DFT results

## tetragonal zirconium silicate (I4₁/amd)
DFT-r2SCAN results
mean phonon frequency (Zr): 237 cm-1
mean phonon frequency (Si): 599 cm-1
mean phonon frequency (O): 507 cm-1

## rhombohedral MgHfF₆ (R3̄), conduction-band electrons
r²SCAN+SOC results
remark: The electrons are so heavy that they may hop rather than move in bands, which the calculation assumes
highest power factor over relaxation time (300 K): 4.9 ×10¹⁰ W/(m K² s)
highest power factor over relaxation time (600 K): 3.9 ×10¹⁰ W/(m K² s)
highest power factor over relaxation time (900 K): 4.0 ×10¹⁰ W/(m K² s)

## rhombohedral Ba₂La₂MnW₂O₁₂ (R3̄m)
r²SCAN+U results
volume: 13.6 Å³/atom

## Ba3GaAlGe2 (Imm2)
DFT-r2SCAN results
electron phonon coupling lambda: 0.35
three lowest branches share of lambda: 16 %
superconducting temperature: 0.00 K
superconducting temperature anisotropic: 0.10 K
Sommerfeld coefficient with phonon enhancement: 8.0 mJ/(K² mol of formula units)
states of both spins at Fermi level: 0.36 per eV per atom

## tetragonal CaPt₃P (P4/nmm)
DFT-r2SCAN results
superconducting temperature at other mu star (0.10): 8.7 K
superconducting temperature at other mu star (0.16): 6.3 K

## tetragonal MnZrSnO₆ (P4₂nm), at 300 K
r²SCAN+U results
lattice thermal conductivity: 15 W/(m K)
isotopically pure lattice thermal conductivity: 16 W/(m K)
lattice thermal conductivity in 100 nm grains: 9.1 W/(m K)
lattice thermal diffusivity: 5.7 mm²/s
isochoric heat capacity: 2.70 MJ/(m³ K)
heat capacity weighted anharmonic linewidth percent of frequency: 1.2

## BiRuO4 (C2/c)
DFT-r2SCAN results
mean phonon frequency (Bi): 102 cm-1
mean phonon frequency (Ru): 250 cm-1
mean phonon frequency (O): 418 cm-1

## monoclinic Ba₂Cu₂P₂Te₂O₁₃ (C2/c)
DFT-r2SCAN results
mean on site force constant (Ba): 85 N/m
mean on site force constant (Cu): 224 N/m
mean on site force constant (P): 967 N/m
mean on site force constant (Te): 437 N/m
mean on site force constant (O): 275 N/m

## monoclinic CuNb(PO₄)₂ (P2₁/m)
DFT-r2SCAN results
isochoric specific heat at 298 K: 0.571 J/(g K)

## orthorhombic Ba₂CdAs₂ (Cmc2₁), hole carriers
HSE06+SOC results
highest power factor over relaxation time (300 K): 5.1 ×10¹⁰ W/(m K² s)
highest power factor over relaxation time (600 K): 15 ×10¹⁰ W/(m K² s)
highest power factor over relaxation time (900 K): 25 ×10¹⁰ W/(m K² s)

## monoclinic SrYAuSe₃ (P2₁/m)
r²SCAN+SOC results
remark: The undoped crystal's own electrons and holes change the coefficient by 10 μV/K or more up to 10¹⁹ per cm³ at 600 K and up to 10¹⁹ at 900 K, and the second set's often at heavier doping and lower temperature too. Those values, of which some even have their sign reversed, hang on the gap, and on giving electrons and holes the same relaxation time. r2SCAN usually makes a gap too narrow. HSE06 gives these bands a gap of 0.91 eV
undoped conductivity over relaxation time (third, 300 K): 0.00015 ×10¹⁸ per Ω m s
undoped conductivity over relaxation time (third, 600 K): 0.011 ×10¹⁸ per Ω m s
undoped conductivity over relaxation time (third, 900 K): 0.047 ×10¹⁸ per Ω m s

## InSbTe3 (R3m)
HSE06+SOC results
undoped conductivity over relaxation time (300 K): 0.25 ×10¹⁸ per Ω m s
undoped conductivity over relaxation time (600 K): 2.1 ×10¹⁸ per Ω m s
undoped conductivity over relaxation time (900 K): 5.5 ×10¹⁸ per Ω m s